Task: estimate the DFT-PBE result for Ta$_2$AsP (#44).
Answer: volume per atom 16.8 A^3/atom

Task: estimate the DFT-PBE result for beta-ZrSi (#63).
Answer: D(E) averaged from about 0.2 eV below to about 0.2 eV above E$_F$ 0.273 states/eV per atom and ⟨v$_F$⟩ 4.729 10⁵ m/s

Q: What does rVV10 give for a 2D sheet of 2H-PbI$_2$ (#164) (2-layer slab)?
A: The calculated energy gap is 2.27 eV.
Measurements on bulk PbI2 (hexagonal, P-3m1) find a band gap of 2.3 eV (300 K, direct).

Task: estimate the SevenNet-0 (machine-learned potential) result for CrMoN$_2$ (#194).
Answer: bulk elastic modulus 312 GPa

Task: estimate the PET-OMat-S (machine-learned potential) result for ZrAs$_2$ (#62).
Answer: formation energy from the elements -0.83 eV/atom

Q: What does DFT-PBEsol give for YScInN$_3$ (#44)?
A: The Hill-averaged shear modulus G$_H$ is 105.6 GPa, the Hill-averaged Young's modulus is 265.5 GPa, the VRH Poisson's ratio is 0.257, the isotropic aggregate V$_P$ is 7.143 km s⁻¹ and the transverse elastic wave velocity in the polycrystal is 4.086 km s⁻¹.

Q: What does DFT-PBE give for Ge$_3$C (#115)?
A: The D(E) averaged from about 0.4 eV below to about 0.4 eV above E$_F$ is 0.102 states/eV per atom.

Task: estimate the DFT (r2SCAN) result for CdCu$_2$ (#141).
Answer: a-axis lattice constant 4.974 Å, crystal density 9.196 g/cc, ⟨d$_{NN}$⟩ 2.620 Å and Cd–neighbour distance averaged over the 16 closest atoms 2.943 Å
Experiment gives CdCu2 (P63/mmc) a density of 9.01 g/cm³.